DFT results

PBEsol predicts that the band of the O-H stretch of weakly hydrogen-bonded OH bonded to Si (the higher in wavenumber of 2 such; 2 modes per cell) at the reacting site after the step O-Ru(C5H5)* + HCOOH → O-Ru(O2CH)* + CpH (earlier: RuCp2 binds at O-H and loses Cp as CpH) on (101) surface of α-cristobalite SiO2 with 4.9 Q³ silanols/nm² (A_cell = 1.6 nm²) (remark: such values missed their lab check in r2SCAN+rVV10; the product may have lower forms) has a harmonic vibrational frequency (intensity-weighted average) of 3605 cm^-1.
RPBE at r²SCAN's lattice predicts that the Si–Ti complex (Si_Hf–Ti_Hf) in HfO2 in Pca2_1 (charge 0, C1 symmetry, local vibrational mode: the only one, mostly of atoms other than the defect's Si) (remark: its lab check passed, but had no case like this; may lie within the host's longitudinal optical band) has a vibrational frequency in the harmonic approximation of 806 cm^-1.